DFT results

With WC, we obtain for the (100) surface of ε-Ti2N (P42/mnm) (5.0 Å thick film) (remark: doubtful: it includes the strain energy of another functional's geometry) a surface energy of 3.1 J/m2.
Calculations on the (010) surface of CuGaSSe (Cc) (11.7 Å thick film) with DFT (LDA) (remark: doubtful: it includes the strain energy of another functional's geometry) yield a surface energy of 0.6 J/m2.
With PBEsol+D3, we obtain for the (010) surface of Ga2AlAs2Sb (Cm) (4.2 Å thick film) (remark: doubtful: it includes the strain energy of another functional's geometry) a surface energy of 0.7 J/m2.
With MACE-MPA-0 (machine-learned potential), we obtain for the (100) surface of CoNiSi4 (C2/m) (6.2 Å film) a surface energy of 1.3 J/m2.